First-principles data

1. OsSb4 in C2/m, No. 12: r2SCAN meta-GGA formation energy per atom 0.03 eV/atom
2. YZr4N6 in Cmcm: r2SCAN meta-GGA formation energy per atom -1.92 eV/atom
3. ZrCuGe in Pnma: r2SCAN meta-GGA formation energy per atom -0.64 eV/atom
4. W3B2 in Cmmm, No. 65: r2SCAN meta-GGA formation energy per atom -0.29 eV/atom